Simulation summary

* intermetallic Zr2Pt3Al in R-3m: HSE volume per atom 16.9 Å³/atom
* CaRh2O6 in P-31m: r2SCAN+SOC maximum local spin moment 0.976 μ_B, magnitude of the largest atomic orbital magnetic moment 0.023 μ_B
* intermetallic MgPt2In in Pmm2: r²SCAN minimum optical phonon frequency ω_min at the Γ point (imaginary modes negative) 32.77 cm^-1
* CdPbGeO4 in Pmc2_1, +0.8% biaxial strain in the (100) plane: HSEsol+SOC (remark: doubtful) calculated band gap 0.38 eV
* potassium palladium platinum hydride K4PdPtH4 in Cmmm: r²SCAN (remark: doubtful) harmonic average of the effective mass of holes over crystal directions 1.036 m_e
* zinc hafnium tin oxide Zn2HfSnO6 in P2_1/c: r²SCAN volume per atom 11.1 Å³/atom
* Ge4SiC3 in P3m1: LAK (remark: doubtful: it includes the strain energy of another functional's geometry) formation energy per atom 0.48 eV/atom
* Na2PbSb2 in Ibam: r²SCAN (remark: without LO-TO splitting) highest Γ-point phonon frequency 194 cm^-1